compound & space group & functional & result \\
\hline
Hf2CoCuSn2 & P-42c & r2SCAN & E$_{form}$ -0.45 eV per atom \\
BiCd$_2$HoO$_6$ & R3 & r²SCAN, at 0 K, by one route & P$_s$ 47.6 μC cm⁻² \\